We ran r2SCAN meta-GGA on the (001) surface of K2Ti2O5 (C2/m) and found that its surface energy is 0.4 J/m2. When YAlO3 (Pnma) is calculated with r2SCAN+rVV10, the shear modulus is 127 GPa and the Young's modulus is 319 GPa. We ran HSE06 hybrid DFT on Pt7MoN16 (R-3, No. 148) and found that its calculated band gap is 0.0 eV. When a Bi4GeTe7(0001) slab (P-3m1, No. 164) is calculated with r2SCAN+D4, the surface energy is 0.1 J/m2. We ran r2SCAN meta-GGA on CuSi2P3 (Cc, No. 9) and found that its volume is 18 Å³/atom. When Cd2OTe (I-42d, No. 122) is calculated with the study of doping limits (r2SCAN, against HSE06's band edges), the n-type doping limit below the conduction-band bottom is -1.65 eV. We ran r2SCAN, against HSE06's band edges on Zr on Mo's site in Ba7Sr5Mo4N16 (P21) and found that its defect's donor level, below the conduction-band bottom is 1.81 eV, its defect's acceptor level, above the valence-band top is 1.26 eV and its defect's deepest level, from the nearer band edge is 1.26 eV. When Pr3CBr5 (P-1, No. 2) is calculated with r2SCAN+rVV10, the volume is 31 Å³/atom. When tetragonal La4Ni3O10 is calculated with r2SCAN, harmonic, the lowest optical phonon at Γ (negative if imaginary) by r2SCAN is 61 cm⁻¹, the highest phonon at Γ without the LO shift by r2SCAN is 639 cm⁻¹, the lowest phonon among the waves that double the cell (negative if imaginary) by r2SCAN is -232 cm⁻¹, the most imaginary phonon (negative, or 0 if there is none) by r2SCAN is -232 cm⁻¹ and the top of the phonon spectrum by r2SCAN is 639 cm⁻¹. We ran r2SCAN meta-GGA on RbAl2Ge2 (I4/mmm, No. 139) and found that its magnetic moment is 0.0 μB/atom. When ordered Hg0.25Zn1.75Ta2O7 (C2, No. 5) is calculated with r2SCANh, the volume is 14 Å³/atom. When ScAsO3 (P21/m) is calculated with G0W0 from r2SCAN, the calculated excess of the least direct gap over the band gap by G0W0, before the exciton is 0.33 eV. We ran revTPSS on HoIr (Pm-3m, No. 221) and found that its formation energy is -0.8 eV/atom. When it is measured, the formation enthalpy is -161 kJ/mol (298 K, high temperature calorimetry). When Hg8Cd15PtSe16S8 (P1) is calculated with r2SCAN+rVV10, the shear modulus is 14 GPa and the Young's modulus is 38 GPa. We ran r2SCAN meta-GGA on Zr4C2O (C2/m) and found that its shear modulus is 108 GPa and its Young's modulus is 268 GPa. When the (001) surface of La2NiRh (Amm2) is calculated with RPA, on RPBE's structures, the adsorption energy of CO in the RPA is -1.45 eV.